[DFT-LDA] Ce-substituted Hf0.5Zr0.5O2 (monoclinic, P21/c) with a Ce cation fraction of 9.38%, fully relaxed, single Zr15Hf14Ce3O64 SQS: mean static k value at fixed strain = 19.8, smallest eigenvalue of the static εr tensor at zero strain change = 16.5, intermediate principal static dielectric constant (strain-clamped) = 20.3, largest principal static dielectric constant at fixed strain = 22.4
[DFT-LDA] tetragonal Hf0.5Zr0.5O2 in P42/nmc with Y at 6.25% and Ce at 3.12% of the cation sites and O vacancies at 1.56% of the O sites for charge neutrality, fully relaxed, single Zr15Hf14Y2CeO63 SQS (remark: the same calculation in r2SCAN+rVV10 missed its lab check): mean static k value at fixed strain = 40.6, smallest eigenvalue of the static εr tensor at zero strain change = 25.0, intermediate principal static dielectric constant (strain-clamped) = 38.5, largest principal static dielectric constant at fixed strain = 58.3
[GGA-PBEsol] HfO2 in the polar orthorhombic Pca2_1 structure with La replacing 6.25% of the cations and O vacancies on 1.56% (compensating) and 3.12% (uncompensated) of the O sites, fully relaxed, single Hf30La2O61 SQS (remark: not checked against measurements; the gap is narrow, which makes responses unsure): mean static k value at fixed strain = 25.1, mean electronic dielectric constant = 6.34, εaa(0) at fixed strain, a being the long axis = 21.9, low-frequency dielectric constant along [010], clamped cell = 27.6, static dielectric constant along the polar c axis at fixed strain = 25.9
[GGA-PBEsol] monoclinic (P21/c) ZrO2 with Sb on 12.5% of the cation sites and compensating vacancies on 3.12% of the O sites, stress-free, one quasi-random Zr28Sb4O62 cell: mean static k value at fixed strain = 23.4, smallest eigenvalue of the static εr tensor at zero strain change = 19.3, intermediate principal static dielectric constant (strain-clamped) = 23.8, largest principal static dielectric constant at fixed strain = 27.2
[DFT-LDA] rutile TiO2 with 1 Si for Ti in 8 formula units, (110) film clamped to the lattice of IrO2, space group Cm, the ideal rutile cell's axes a ≤ b, single domain at 0 K and fixed strain (remark: the same calculation in r2SCAN+rVV10 missed its lab check; for one orientation of the dopants; the cell is polar, so this may be a frozen ferroelectric's response; undoped rutile TiO2 comes out much too soft): isotropic average of the static dielectric tensor = 54.7, out-of-plane static dielectric constant = 61.6, εa(0) = 59.8, b-axis static dielectric constant = 59.8, static permittivity εc = 44.3
[r2SCAN+rVV10] tetragonal (P42/nmc) HfO2 with Sn on 6.25% of the cation sites, clamped to the polar phase's (111) plane at -2% biaxial strain, in its own lowest orientation, one quasi-random Hf30Sn2O64 cell (remark: this method missed its lab check; the tetragonal cell is distorted, and is tetragonal only on average): mean static k value at fixed strain = 22.2, static permittivity normal to the film at fixed strain, with its fourfold axis at about 55° to the film's normal = 17.1, smallest eigenvalue of the static εr tensor at zero strain change = 15.8, intermediate principal static dielectric constant (strain-clamped) = 20.4, largest principal static dielectric constant at fixed strain = 30.4
[GGA-PBEsol] orthorhombic (oIII, Pca2_1) HfO2 with 3.12% of its oxygen sites left vacant without charge compensation, (111) film, biaxial misfit strain +2%, Hf32O62 computational cell (remark: not checked against measurements): mean static k value at fixed strain = 24.8, clamped out-of-plane dielectric constant of the film (static) = 22.9, mean electronic dielectric constant = 5.54, εaa(0) at fixed strain, a being the long axis = 21.7, low-frequency dielectric constant along [010], clamped cell = 27.5, static dielectric constant along the polar c axis at fixed strain = 25.3
[GGA-PBEsol] t-phase Hf0.5Zr0.5O2 (P42/nmc) with 12.5% La (cation-site basis) and 3.12% compensating O vacancies (O-site basis), fully relaxed, single Hf14Zr14La4O62 SQS (remark: the same calculation in r2SCAN+rVV10 missed its lab check; the tetragonal cell is distorted, and is tetragonal only on average): mean static k value at fixed strain = 36.3, smallest eigenvalue of the static εr tensor at zero strain change = 29.7, intermediate principal static dielectric constant (strain-clamped) = 35.2, largest principal static dielectric constant at fixed strain = 44.1
[DFT-LDA] anatase TiO2 with 1 Ti replaced by Sn in a supercell of 8 formula units, stress-free, space group P-42m, the ideal anatase cell's axes a ≤ b, single domain at 0 K and fixed strain (remark: the same calculation in r2SCAN+rVV10 missed its lab check): isotropic average of the static dielectric tensor = 40.6, εa(0) = 49.3, b-axis static dielectric constant = 49.3, static permittivity εc = 23.1
[GGA-PBEsol] Bi-doped anatase TiO2 with 1 Bi on the Ti sublattice and 1 H at interstitial sites per 8 f.u., most stable configuration found, cell and ions fully relaxed, P1 symmetry, ideal anatase axes (a ≤ b), single-domain response at fixed strain, T = 0 K (remark: the same calculation in r2SCAN+rVV10 missed its lab check; the cell is polar, so this may be a frozen ferroelectric's response): isotropic average of the static dielectric tensor = 48.8, εa(0) = 40.8, b-axis static dielectric constant = 75.9, static permittivity εc = 29.7
[r2SCAN+rVV10] t-phase HfO2 (P42/nmc) with 3.12% Ca (cation-site basis) and 1.56% compensating O vacancies (O-site basis), film constrained in plane to the (001) net of the polar phase, biaxially strained by -2%, own lowest-energy orientation, alloy modeled by one Hf31CaO63 SQS (remark: this method missed its lab check): mean static k value at fixed strain = 47.0, clamped out-of-plane static dielectric constant with the c axis lying in the film plane = 68.4, smallest eigenvalue of the static εr tensor at zero strain change = 18.4, intermediate principal static dielectric constant (strain-clamped) = 53.4, largest principal static dielectric constant at fixed strain = 69.3
[DFT-LDA] rutile cell of 8 TiO2 formula units in which 1 Zn and 1 W occupy Ti sites, lowest-energy ordering found, stress-free Cm structure, ideal rutile setting with a ≤ b, clamped single-domain response at 0 K (remark: the same calculation in r2SCAN+rVV10 missed its lab check; functionals give different space groups; the cell is polar, so this may be a frozen ferroelectric's response; undoped rutile TiO2 comes out much too soft): isotropic average of the static dielectric tensor = 112, εa(0) = 130, b-axis static dielectric constant = 130, static permittivity εc = 76.3
[GGA-PBEsol] monoclinic (P21/c) HfO2 with Ti on 18.8% of the cation sites, stress-free, one quasi-random Hf26Ti6O64 cell: mean static k value at fixed strain = 21.1, smallest eigenvalue of the static εr tensor at zero strain change = 16.6, intermediate principal static dielectric constant (strain-clamped) = 21.8, largest principal static dielectric constant at fixed strain = 24.9
[r2SCAN+rVV10] m-Hf0.5Zr0.5O2 (space group P21/c) with substitutional La at 12.5% and Ge at 6.25% of cation sites plus charge-compensating vacancies at 3.12% of O sites, fully relaxed, single Hf13Zr13La4Ge2O62 SQS: mean static k value at fixed strain = 20.1, smallest eigenvalue of the static εr tensor at zero strain change = 17.0, intermediate principal static dielectric constant (strain-clamped) = 21.4, largest principal static dielectric constant at fixed strain = 21.9
[GGA-PBEsol] tetragonal (P42/nmc) ZrO2 with Ga on 6.25% of the cation sites, Sc on 6.25% of the cation sites and compensating vacancies on 3.12% of the O sites, stress-free, one quasi-random Zr28Ga2Sc2O62 cell (remark: the same calculation in r2SCAN+rVV10 missed its lab check): mean static k value at fixed strain = 32.4, smallest eigenvalue of the static εr tensor at zero strain change = 29.0, intermediate principal static dielectric constant (strain-clamped) = 33.2, largest principal static dielectric constant at fixed strain = 35.0
[r²SCAN] aluminum and tantalum co-doped tetragonal-phase ZrO2 (P42/nmc), at 6.25% and 6.25% of cation sites, respectively, film constrained in plane to the (001) net of the polar phase, biaxially strained by -2%, own lowest-energy orientation, alloy modeled by one Zr28Al2Ta2O64 SQS (remark: the same calculation in r2SCAN+rVV10 missed its lab check; the tetragonal cell is distorted, and is tetragonal only on average): mean static k value at fixed strain = 36.9, clamped out-of-plane static dielectric constant with the c axis lying in the film plane = 50.5, smallest eigenvalue of the static εr tensor at zero strain change = 18.5, intermediate principal static dielectric constant (strain-clamped) = 40.6, largest principal static dielectric constant at fixed strain = 51.8
[GGA-PBEsol] coherent, periodic (111) multilayer of perovskite-phase SrTiO3 and CaHfO3, 3 and 1 cation planes in turn, stress-free, space group R3, pseudocubic axes a ≤ b ≤ c, single domain at 0 K and fixed strain (remark: the same calculation in r2SCAN+rVV10 missed its lab check; the cell is polar, so this may be a frozen ferroelectric's response; omits the quantum motion that keeps real SrTiO3 non-polar): isotropic average of the static dielectric tensor = 70.0, out-of-plane static dielectric constant = 63.4, εa(0) = 70.1, b-axis static dielectric constant = 70.6, static permittivity εc = 69.4
[GGA-PBEsol] rutile TiO2 with 2 Ga for Ti and 1 Mo for Ti in 8 formula units, lowest arrangement found, stress-free, space group Imm2, the ideal rutile cell's axes a ≤ b, single domain at 0 K and fixed strain (remark: the same calculation in r2SCAN+rVV10 missed its lab check; the cell is polar, so this may be a frozen ferroelectric's response; undoped rutile TiO2 comes out much too soft): isotropic average of the static dielectric tensor = 96.8, εa(0) = 112, b-axis static dielectric constant = 112, static permittivity εc = 66.0
[r2SCAN+rVV10] monoclinic (P21/c) Hf0.5Zr0.5O2 with Be on 3.12% of the cation sites and compensating vacancies on 1.56% of the O sites, stress-free, one quasi-random Zr16Hf15BeO63 cell: mean static k value at fixed strain = 18.1, smallest eigenvalue of the static εr tensor at zero strain change = 15.0, intermediate principal static dielectric constant (strain-clamped) = 19.2, largest principal static dielectric constant at fixed strain = 20.2
[DFT-LDA] monoclinic (P21/c) ZrO2 with Co on 6.25% of the cation sites and compensating vacancies on 3.12% of the O sites, stress-free, one quasi-random Zr30Co2O62 cell (remark: the gap is narrow, which makes responses unsure): mean static k value at fixed strain = 19.1, smallest eigenvalue of the static εr tensor at zero strain change = 16.0, intermediate principal static dielectric constant (strain-clamped) = 20.0, largest principal static dielectric constant at fixed strain = 21.3
[r²SCAN] polar Pca2₁ phase of Hf0.5Zr0.5O2 with 6.25 cat.% Sc and compensating vacancies on 1.56% of O sites, (111) film, in-plane biaxial strain -3%, a single quasi-random Hf15Zr15Sc2O63 configuration (remark: not checked against measurements): mean static k value at fixed strain = 22.4, clamped out-of-plane dielectric constant of the film (static) = 23.5, mean electronic dielectric constant = 4.84, εaa(0) at fixed strain, a being the long axis = 19.0, low-frequency dielectric constant along [010], clamped cell = 22.8, static dielectric constant along the polar c axis at fixed strain = 25.3
[GGA-PBEsol] Hf-alloyed BaTiO3 perovskite with 3 Hf on the Ti sublattice per 8 formula units, one quasi-random cell, stress-free, space group Cm, pseudocubic axes a ≤ b ≤ c, single domain at 0 K and fixed strain (remark: the same calculation in r2SCAN+rVV10 missed its lab check; the cell is polar, so this may be a frozen ferroelectric's response): isotropic average of the static dielectric tensor = 46.7, εa(0) = 50.7, b-axis static dielectric constant = 44.7, static permittivity εc = 44.7
[r²SCAN] tetragonal Hf0.5Zr0.5O2 in P42/nmc with Gd at 12.5% and Ti at 6.25% of the cation sites and O vacancies at 3.12% of the O sites for charge neutrality, fully relaxed, single Hf13Zr13Gd4Ti2O62 SQS (remark: the same calculation in r2SCAN+rVV10 missed its lab check; the tetragonal cell is distorted, and is tetragonal only on average): mean static k value at fixed strain = 32.6, smallest eigenvalue of the static εr tensor at zero strain change = 21.6, intermediate principal static dielectric constant (strain-clamped) = 34.2, largest principal static dielectric constant at fixed strain = 41.9
[DFT-LDA] t-phase ZrO2 (P42/nmc) with 6.25% Sc (cation-site basis) and 1.56% compensating O vacancies (O-site basis), film constrained in plane to the (001) net of the polar phase, biaxially strained by -1%, own lowest-energy orientation, alloy modeled by one Zr30Sc2O63 SQS (remark: the same calculation in r2SCAN+rVV10 missed its lab check): mean static k value at fixed strain = 37.5, clamped out-of-plane static dielectric constant with the c axis lying in the film plane = 46.8, smallest eigenvalue of the static εr tensor at zero strain change = 21.0, intermediate principal static dielectric constant (strain-clamped) = 43.8, largest principal static dielectric constant at fixed strain = 47.5